Calculated properties

| Crystal | Symmetry | Case | Functional | Remark | Vacancy–solute binding energy, positive for attraction [eV] |
|---|---|---|---|---|---|
| cubic TiRu | #221 | Fe diffusion by exchange with a vacancy, on Ru's site, paired with a vacancy of Ru | r2SCAN meta-GGA | not checked against measurements | 0.04 |
| tetragonal Nb4N3 | #139 | Si diffusion by exchange with a vacancy, on Nb's site, paired with a vacancy of Nb | PBEsol on r²SCAN geometries | not checked against measurements | 0.58 |
| trigonal Al3Ni2 | #164 | Sc diffusion by exchange with a vacancy, starting from Sc on Ni's site and a vacancy of Ni, whose lowest pair has Sc moved to Al's site | r2SCAN meta-GGA | not checked against measurements; may not be converged with the cell's size; the host rearranges differently round the pair and the lone vacancy | 1.68 |
| cubic trimolybdenum silicide | #223 | Ru diffusion by exchange with a vacancy, on Mo's site, paired with a vacancy of Mo | r2SCAN meta-GGA | not checked against measurements | 0.44 |
| orthorhombic titanium disilicide | #63 | Ir diffusion by exchange with a vacancy, on Si's site, paired with a vacancy of Si, axes a < c < b | optB86b-vdW on r²SCAN geometries | not checked against measurements | -0.13 |
| ZrC | Fm-3m | Pd migration by the vacancy mechanism, on Zr's site, paired with a vacancy of Zr | optB86b-vdW on r²SCAN geometries | not checked against measurements | 2.66 |
| hexagonal niobium mononitride | #187 | Re diffusion by exchange with a vacancy, on Nb's site, paired with a vacancy of Nb | RPBE on r²SCAN geometries | not checked against measurements | 0.13 |
| cubic hafnium mononitride | #225 | Ga diffusion by exchange with a vacancy, on N's site, paired with a vacancy of N | r2SCAN meta-GGA | not checked against measurements | 0.22 |
| orthorhombic dinickel silicide | #62 | vanadium diffusion by exchange with a vacancy, on Ni's site, paired with a vacancy of Ni, axes b < a < c | PBEsol on r²SCAN geometries | not checked against measurements | 0.17 |
| orthorhombic rhodium silicide | #62 | Zr diffusion by exchange with a vacancy, on Rh's site, paired with a vacancy of Rh, axes b < a < c | PBEsol on r²SCAN geometries | not checked against measurements; may not be converged with the cell's size; the host rearranges differently round the pair and the lone vacancy | 0.50 |
| trigonal ditantalum nitride | #162 | Y diffusion by exchange with a vacancy, on Ta's site, paired with a vacancy of Ta | RPBE on r²SCAN geometries | not checked against measurements | 0.07 |
| cubic tungsten | #229 | La diffusion by exchange with a vacancy, on W's site, paired with a vacancy of W | optB86b-vdW on r²SCAN geometries | not checked against measurements; may not be converged with the cell's size | 1.39 |